Simulation summary

formula; symmetry; functional; direct optical absorption onset E_onset at 1 μm⁻¹ [eV]; calculated onset energy in excess of the band gap E_g [eV]; direct optical absorption onset E_onset at 10 μm⁻¹ [eV]; linear absorption coefficient (direct transitions, 589 nm) [per μm]; theoretical maximum power conversion efficiency of a 0.5 μm thick solar cell from direct absorption [%]
SiO2 (silicon(IV) oxide); Ibam, #72; r2SCAN shifted to the HSE06 gap; 9.21; 1.58; 9.61; 0.00; 0.0